Calculated properties

With r2SCAN+D3(BJ), we obtain for silicon disulfide (SiS₂) (#12) a shortest distance from Si to another atom of 2.221 Å.
Calculations on SiO2 (C2/m) with HSE06 yield a shortest distance from Si to another atom of 1.760 Å.